Simulation summary

Compound	Case	Theory	Remark	Grafting energy per molecule from the vapour onto the ungrafted surface (favourable when negative) [eV]
clean (001) surface of monoclinic ZrO2	ordered monolayer of the sulfonic acid C10H5F17O3S (R-SO3H → RSO3* + H*, R = 1H,1H,2H,2H-perfluorodecyl, H* on a surface anion), 1.86 molecules per nm², 1 per cell	r2SCAN+rVV10 on rev-vdW-DF2 geometries	not checked against measurements; the surface may rebuild to a lower form; includes a rearrangement of the surface	-4.05